Simulation summary

one Co adatom on freestanding monolayer h-BN with a single V_B, in-plane lattice expanded by 6% biaxially (at its landing site) was studied in r2SCAN+rVV10, where its Bader partial charge of cobalt equals 1.31 e, its μ_Co (Hirshfeld) equals 2.85 Bohr magnetons, its M<sub>tot</sub> equals 4 Bohr magnetons and its d<sub>min</sub>(Co–N) equals 1.81 angstrom.
Within r2SCAN on r2SCAN+rVV10 geometries, a surface Co atom (bonded to H and 7 Si; 0.6 Å below the adsorbate-free surface's top heavy atom) beside reacted SiH(NMe2)3 (split into C6H18N3Si (on Co and Si) and H (on Co)) on clean CoSi<sub>2</sub>(111) surface with Si–Co–Si trilayer termination (at a coverage of 0.91/nm²) (remark: other products may be lower) is found to have a Co Bader charge (ground state) of -0.94 e and a Bader charge of Co with the core hole (hole charge included) of -0.70 e.
one Co atom on free-standing monolayer 1H-WSe2 with two neighbouring empty Se columns (where it lands) was studied in r2SCAN+rVV10, where its Bader partial charge of cobalt equals 0.06 e, its μ_Co (Hirshfeld) equals 2.03 Bohr magnetons, its M<sub>tot</sub> equals 3 Bohr magnetons, its d<sub>min</sub>(Co–W) equals 2.43 angstrom and its d<sub>min</sub>(Co–Se) equals 2.48 angstrom.
Within r2SCAN on r2SCAN+rVV10 geometries, a surface Co atom (bonded to 9 Co, and to C of the adsorbate; 0.1 Å above the adsorbate-free surface's top heavy atom; one of 2 alike) beside reacted AlEt3 (split into C4H10Al (on Co) and C2H5 (on Co)) on bare Co(0001) (coverage 1.19 per nm²) (remark: other products may be lower) is found to have a Co Bader charge (ground state) of 0.10 e, a Bader charge of Co with the core hole (hole charge included) of -0.01 e, a ground-state local spin moment of Co of 1.81 Bohr magnetons and a m<sub>spin</sub> at the Co site (core hole present) of 0.48 Bohr magnetons.